{"formula": "BN", "sg": "F-43m", "case": "complex of a boron-site vacancy and oxygen incorporated on the nitrogen sublattice, charge +1, spin 3/2, about C3v symmetry, nucleus: B with 4 N at 1.53 to 1.57 Å, 1.53 Å from the atom with the most spin, mean of 3 alike", "xc": "hybrid DFT (HSE06)", "remark": "a state with opposed spins is lower; not HSE06's ground state; in a test radical the isotropic part was over 25% off the all-electron value", "isotropic ¹¹B hyperfine coupling a [MHz]": -7.56, "axial ¹¹B hyperfine coupling b (A∥ = a + 2b) [MHz]": 1.11}